Calculated properties

* SnCoRuMn(110) surface in F-43m, thickness t = 4.3 Å: r2SCAN density of states within about 0.2 eV of the Fermi level 0.742 states/eV per atom, spin polarisation near the Fermi level 10.81 %, largest spin moment on one atom 3.768 μB
* Al4Ir3 in R-3m, neutral Al_Ir defect (11-fold site), Al-rich limit, 28-atom supercell: SG4 (remark: doubtful: it includes the strain energy of another functional's geometry) defect formation energy -1.0 eV
* TeSe5(100) surface in C2, thickness t = 10.5 Å: r2SCAN ionization potential 5.9 eV
* rocksalt ThC(001) surface in Fm-3m, thickness t = 13.2 Å: rev-vdW-DF2 computed band gap 0.0 eV [experiment: bulk ThC (Fm-3m): band gap 0 eV (a metal, no gap)]
* Au3Sb2 in Ibam, Ga_Sb defect, 1/12 substitution: r2SCAN substitution energy -0.4 eV
* Mn3B2O6 in Pnnm: r2SCAN (remark: not the ground state) computed widest gap near the Fermi level 1.855 eV, computed gap between filled and empty levels 1.855 eV
* Sn2RhLa in Cmcm: HSE12 computed band gap 0.0 eV
* La3CuSnS7 in P63, Ag substituting for Cu, 1 in 4: r²SCAN+SOC (remark: doubtful: it includes the strain energy of another functional's geometry) substitution energy 0.4 eV
* CaMo6S8 in R-3, Te substituting for S (next to 1 Ca and 3 Mo), 1 in 16: r2SCAN lattice constant c 11.08 Å, mean distance from the doped site to its 4 nearest neighbours 2.830 Å, change in volume per atom 6.004 %
* Co2La2Si in R-3m, neutral V_Si defect, 35 atoms per supercell: r2SCAN mean outward shift of the defect site's first shell of neighbours -0.162 Å, largest shift of a host atom 0.163 Å
* BeNaP(11-20) surface in P63/mmc, thickness t = 3.7 Å: r2SCAN electron affinity 1.8 eV
* MgGeP2 in I-42d, Ni_Ge defect, 1/8 substitution: LDA net spin moment of the cell 0.027 μB, largest spin moment on one atom 0.008 μB